Calculated properties

With HSE06, we obtain for TiRhPtCu in Pmmm (at 1.5 GPa) a density of states within about 0.2 eV of the Fermi energy of 0.145 states/eV per atom.
With revTPSS, we obtain for Hf4BN3 in Pm-3m a density of states within about 0.2 eV of the Fermi energy of 0.277 states/eV per atom.
With LAK, we obtain for Ru3Ni in Pmm2 (-1.5% biaxial strain in the (001) plane) a density of states within about 0.2 eV of the Fermi energy of 1.044 states/eV per atom, a mean magnitude of the group velocity on the Fermi surface of 3.362 10⁵ m/s, an elastic strain energy of 9.721 meV/atom and an average in-plane stress (σ_xx + σ_yy)/2 (tensile > 0) of -7.947 GPa.
Calculations on YRu2Cd3 in P6/mmm (at 15 GPa) with HISS yield a density of states within about 0.2 eV of the Fermi energy of 0.648 states/eV per atom.
Calculations on ScCr4C4 in I4/m (+0.5% uniaxial strain along [110]) with r2SCAN yield a density of states within about 0.2 eV of the Fermi energy of 0.741 states/eV per atom, an elastic strain energy of 0.123 meV/atom and a uniaxial tensile stress (negative in compression) of 0.873 GPa.
With MS2, we obtain for Y3PdZn2 in P4/mmm a density of states within about 0.2 eV of the Fermi energy of 0.679 states/eV per atom.
With rVV10, we obtain for ordered GaScSe1.5Te1.5 in P2/m a density of states within about 0.2 eV of the Fermi energy of 0.249 states/eV per atom, a G_H of 17.43 GPa, a Young's modulus (Voigt–Reuss–Hill average) of 44.55 GPa and a Poisson's ratio ν_H in the Hill approximation of 0.278.
With HSE06, we obtain for TaRhNi4 in F-43m (-2% biaxial strain in the (111) plane) a density of states within about 0.2 eV of the Fermi energy of 0.602 states/eV per atom, an elastic strain energy of 14.25 meV/atom and an average in-plane stress (σ_xx + σ_yy)/2 (tensile > 0) of -9.982 GPa.
Calculations on Cr5Ir in P4/mmm (-3% biaxial strain in the (001) plane) with AM05 yield a density of states within about 0.2 eV of the Fermi energy of 1.061 states/eV per atom and a maximum atom-resolved spin moment of 0.001 μB.
Calculations on PtCu3Al in Imm2 with vdW-DF-cx yield a density of states within about 0.2 eV of the Fermi energy of 0.312 states/eV per atom.
Calculations on HfFeRhAl in F-43m with AM05 yield a density of states within about 0.2 eV of the Fermi energy of 0.104 states/eV per atom.
Calculations on TiNb5Si3 in R3 with r2SCAN yield a density of states within about 0.2 eV of the Fermi energy of 0.454 states/eV per atom.
Calculations on Co3Sb in Pm-3m with MS-PBEl yield a density of states within about 0.2 eV of the Fermi energy of 0.358 states/eV per atom and a mean magnitude of the group velocity on the Fermi surface of 1.980 10⁵ m/s.
Calculations on A15 V3Au in Pm-3n (+1% uniaxial strain along [110]) with LDA yield a density of states within about 0.2 eV of the Fermi energy of 1.804 states/eV per atom.
With r2SCAN, we obtain for Fe7Sn in I4/mmm a density of states within about 0.2 eV of the Fermi energy of 0.511 states/eV per atom, a spin polarization near the Fermi level of -32.10 % and a maximum atom-resolved spin moment of 2.676 μB.
Calculations on CuSiF6 in R-3 with OFR2 yield a density of states within about 0.2 eV of the Fermi energy of 0.668 states/eV per atom, a spin polarization near the Fermi level of -100 % and a maximum atom-resolved spin moment of 0.793 μB.
Calculations on Hf2MnRu3 in R-3m with PBEsol yield a density of states within about 0.2 eV of the Fermi energy of 0.978 states/eV per atom, a spin polarization near the Fermi level of 11.24 % and a maximum atom-resolved spin moment of 2.196 μB.
With r2SCAN, we obtain for Ba2RuFeS6 in Fm-3m a density of states within about 0.2 eV of the Fermi energy of 0.439 states/eV per atom, a spin polarization near the Fermi level of -66.57 % and a maximum atom-resolved spin moment of 3.554 μB.
Calculations on Lu2BiO2 in I4/mmm (at 8 GPa) with MS-PBEl yield a density of states within about 0.2 eV of the Fermi energy of 0.105 states/eV per atom.
Calculations on NbSe2 in P4_2/mnm with TASK yield a density of states within about 0.2 eV of the Fermi energy of 0.510 states/eV per atom.
With PBEsol, we obtain for GaB4P4Sb in Imm2 a density of states within about 0.2 eV of the Fermi energy of 0.050 states/eV per atom.
Calculations on Ge2SnSe2Te2 in C2/m with r2SCAN+rVV10 (remark: doubtful: it relaxed to a cell whose proportions differ from the given one's by over 8%) yield a density of states within about 0.2 eV of the Fermi energy of 0.240 states/eV per atom.
Calculations on CoPtNi2Ag4 in I4mm with optB88-vdW yield a density of states within about 0.2 eV of the Fermi energy of 1.152 states/eV per atom, a spin polarization near the Fermi level of -60.94 % and a maximum atom-resolved spin moment of 1.772 μB.
Calculations on VPt2SSe5 in P3m1 with rev-vdW-DF2 yield a density of states within about 0.2 eV of the Fermi energy of 0.436 states/eV per atom, a spin polarization near the Fermi level of 65.64 % and a maximum atom-resolved spin moment of 1.469 μB.